Calculated properties

When the fourth transition structure for aqueous-phase cleavage of Zr-O in Zr(OH)₃-OZr(OH)₃ by HF, as a cluster model of ZrO₂ (4 further explicit waters, etchant at 1 mol/L, a path on which the metal first binds the new group; at this point: Zr-O breaks) is calculated with B3LYP-D4/C-PCM, the Zr-O distance (bond to the leaving group) is 2.695 Å and the magnitude of the imaginary frequency is 84 cm-1. We ran B3LYP-D4/C-PCM on the transition state in the aqueous cleavage of the Zr-O bond of Zr(OH)3-OZr(OH)3 (a cluster model of ZrO2) by OH⁻ (4 further explicit waters, etchant at 1 mol/L, hydrolysis; at this point: Zr-O breaks) and found that its Zr-O distance (bond to the leaving group) is 3.083 Å and its magnitude of the imaginary frequency is 97 cm-1. We ran B3LYP-D4/C-PCM on the first intermediate on the reaction profile for Zr-O bond breaking in water with HF as the etchant (ZrO₂ represented by the Zr(OH)₃-OZr(OH)₃ cluster) (4 further explicit waters, etchant at 1 mol/L, a path on which the metal first binds the new group; at this point: with the bond whole and a new group other than water on the metal) and found that its Zr-O distance (bond to the leaving group) is 2.012 Å, its Zr-F distance (new bond) is 2.005 Å and its angle between the new bond and the bond to the leaving group is 97 degrees. When the third transition state for Zr–O bond cleavage in Zr(OH)₃-OZr(OH)₃ (ZrO₂ cluster model) by H₃PO₄ in water (3 further explicit waters, etchant at 1 mol/L, a path on which the metal first binds the new group; at this point: Zr-O breaks) is calculated with B3LYP-D4/C-PCM, the Zr-O distance (bond to the leaving group) is 2.930 Å and the magnitude of the imaginary frequency is 96 cm-1.